| compound | symmetry | system | method | remark | isotropic ⁹¹Zr hyperfine coupling a [MHz] |
|---|---|---|---|---|---|
| monoclinic zirconium oxide | No. 14 | nitrogen at an interstitial site (Nᵢ), charge +2, spin 1/2, about C1 symmetry, nucleus: Zr with 7 O at 2.02 to 2.26 Å and 1 N at 2.61 Å, 2.61 Å from the atom with the most spin | DD-PBE0 on HSE06 geometries | the isotropic part is numerically unsure by about 3 MHz; the isotropic part lacks core polarization | -9.28 |